Calculated properties

We ran r2SCAN on IrP<sub>3</sub>O<sub>9</sub> [#9] and found that its density is 4.53 g/cm³, its energy above competing phases is 7 meV/atom and its cohesive energy is 5.23 eV/atom. When Pt<sub>4</sub>Fe [#87] is calculated with r2SCAN, the formation energy is -0.19 eV per atom.